{"compound": "bare TiN(100)", "system": "reacted BuPO3H2 (split into C4H10O3P (on Ti) and H (on Ti)), coverage 0.56 per nm²", "method": "r2SCAN on r2SCAN+rVV10 geometries", "remark": "other products may be lower", "work function with the adsorbate [eV]": 3.16}
{"compound": "clean Ir(111) surface", "system": "intact adsorbed (1,3-cyclohexadiene)(methylcyclopentadienyl)iridium, adsorbate coverage of 0.98 per nm²", "method": "r2SCAN on r2SCAN+rVV10 geometries", "remark": "partly dissociated, with a bond stretched by over 18%", "work function with the adsorbate [eV]": 3.88}
{"compound": "clean (110) surface of NiAl", "system": "intact adsorbed WCl6, adsorbate coverage of 1.08 per nm²", "method": "r2SCAN on r2SCAN+rVV10 geometries", "remark": "partly dissociated, with a bond stretched by over 18%; may be in another magnetic state; at best metastable, as a reacted form is lower", "work function with the adsorbate [eV]": 5.59}
{"compound": "bare cubic TaN(100), distorted", "system": "intact adsorbed ZrCp(NMe2)3, coverage 0.65 per nm²", "method": "r2SCAN on r2SCAN+rVV10 geometries", "remark": "the thin slab distorts; the surface is metastable, as it has a lower form", "work function with the adsorbate [eV]": 2.56}